full-Heusler TaFe$_2$Al in #225 by rSCAN (remark: doubtful: it includes the strain energy of another functional's geometry) → enthalpy of formation -0.3 eV per atom
SbAu$_3$ in #59 by AM05 (remark: doubtful: it includes the strain energy of another functional's geometry) → enthalpy of formation 0.0 eV per atom
MnGaSn in I4mm, +1.5% biaxial strain in the (001) plane, other dimensions held by GGA-PBEsol → net magnetization 0.0 μ_B/atom
CsCl-type LaCd in Pm-3m by r²SCAN → crystallographic density D$_x$ 6.852 g/cm3, average nearest-neighbor distance ⟨d$_{NN}$⟩ 3.407 Å, length of lattice vector a 3.934 Å, ⟨d⟩ from the Cd site to its 8 NNs 3.407 Å [experiment: a = 3.91 Å (CsCl type (B2))]
Ti$_6$WMoC$_4$ in #160 by SevenNet-l3i5 (machine-learned potential) → enthalpy of formation -0.6 eV per atom
MgPb$_3$SnTe$_5$ in #160 by rev-vdW-DF2 → harmonic average of the effective mass of holes over crystal directions 0.127 m_0
Sn$_3$SiGe$_4$ in #8 by r2SCAN-L → density of electronic states g(E) within roughly 0.2 eV on either side of the Fermi level 0.078 states/eV per atom
CeMnSi in #129 by HSE06 → calculated band gap 0.0 eV
Pt$_3$Ag$_2$Cu in #164, under uniaxial strain of +2% in the [11$\bar{2}$0] direction by OFR2 → density of electronic states g(E) within roughly 0.2 eV on either side of the Fermi level 0.434 states/eV per atom
BaYPd$_2$Al$_4$ in #38 by HSE06 (remark: without LO-TO splitting) → maximum zone-center phonon frequency (no LO-TO splitting) 323 cm^-1
PdCu4As in F-43m by HSE06 → density of electronic states g(E) within roughly 0.2 eV on either side of the Fermi level 0.362 states/eV per atom
Zr$_4$C$_3$N in #123 by vdW-DF-cx (remark: doubtful: it includes the strain energy of another functional's geometry) → enthalpy of formation -1.3 eV per atom
Mo$_6$B$_3$C in #38 by MS-B86bl → density of electronic states g(E) within roughly 0.2 eV on either side of the Fermi level 0.484 states/eV per atom
Pt3SeS5 in R3 by SCAN+rVV10 → enthalpy of formation -0.6 eV per atom
NaBC in #194 by LAK → mean atomic volume 9 Å^3/atom
Cd$_2$AgZn in #99 by PET-MAD-S 1.6 (machine-learned potential) (remark: doubtful: it relaxed to a cell whose proportions differ from the given one's by over 8%) → modulus of rigidity (Hill average) 9.44 GPa, aggregate Young's modulus Y (VRH) 27.09 GPa, single-crystal elastic constant C11 84.37 GPa, single-crystal elastic constant C12 66.34 GPa, single-crystal elastic constant C13 64.16 GPa, single-crystal elastic constant C33 71.50 GPa
MgGa$_2$Se$_4$ in #166 by r2SCAN+rVV10 (remark: doubtful: it includes the strain energy of another functional's geometry) → enthalpy of formation -0.9 eV per atom
Zn$_4$Hg$_2$Se$_4$TeS in #8 by r2SCANh → calculated band gap 0.7 eV
LaCu$_2$BiO$_2$Se$_2$ in #99, +1% (100) biaxial strain by rMS-RPBEl → energy relative to the unstrained structure 1.205 meV/atom, mean in-plane stress σ$_∥$ (positive = tensile) 1.435 GPa
Sc$_2$CoIn in #123 by GGA-PBEsol → density of electronic states g(E) within roughly 0.2 eV on either side of the Fermi level 0.505 states/eV per atom, Fermi velocity averaged over the Fermi surface 4.285 10⁵ m/s, spin polarization near the Fermi level 5.84 %, largest local magnetic moment (spin contribution) 0.803 Bohr magnetons
Cs$_3$RbNa$_2$As$_2$ in #156 by PET-OMAD-S (machine-learned potential) → modulus of rigidity (Hill average) 7.29 GPa, aggregate Young's modulus Y (VRH) 18.35 GPa, single-crystal elastic constant C11 26.27 GPa, single-crystal elastic constant C12 11.51 GPa, single-crystal elastic constant C13 8.34 GPa, single-crystal elastic constant C33 13.31 GPa
B$_2$AsSb in #160 by DD-r2SCANH → calculated direct band gap 1.823 eV
SrNiLiGa in #160 by HSE06 → calculated band gap 0.0 eV
TiAg$_2$ in #129 by EAM (force field) → mean atomic volume 17 Å^3/atom